Simulation summary

Ru(Me-amd)2(CO)2 adsorbed on Ru(0001) precovered with 10.1 H per nm², 1.59 nm² cell, Me-amd: N,N'-dimethylacetamidinate; rev-vdW-DF2 (remark: the search may have missed a lower arrangement of the layer); net Bader charge of the adsorbate -0.83 e; adsorption-induced work function change -1.50 eV; largest harmonic frequency of the adsorbed species 3052 1/cm
CH3CHCHCH2 adsorbate on Rh(211); rev-vdW-DF2; net Bader charge of the adsorbate -0.06 e; work-function difference between the surface with and without the adsorbate, one adsorbate per 1.07 nm² -0.68 eV; largest harmonic frequency of the adsorbed species 3055 1/cm
BH3 on hydroxylated α-quartz SiO2(0001) with 9.7 geminal (Q2) silanols per nm², associative (non-dissociative) adsorption at 0.70 nm⁻²; r2SCAN+rVV10; net Bader charge of the adsorbate 0.00 e; VL shift upon adsorption 0.38 eV
Mo(C6H6) on the (110) surface of molybdenum precovered with 10.7 oxygen atoms per nm², slab cell with a surface area of 1.12 nm²; rev-vdW-DF2 (remark: the layer has a lower arrangement that the search missed); net Bader charge of the adsorbate 0.70 e; adsorption-induced work function change -1.35 eV; largest harmonic frequency of the adsorbed species 3125 1/cm
SiHCl3 adsorbed on Si(100)-(2×1) with one NH2 and one H per dimer, all NH2 on the same side of the row, associative (non-dissociative) adsorption at 0.85 nm⁻²; r2SCAN+rVV10 (remark: distant slab atoms move, so it may depend on the cell's size); net Bader charge of the adsorbate -0.06 e; VL shift upon adsorption 1.07 eV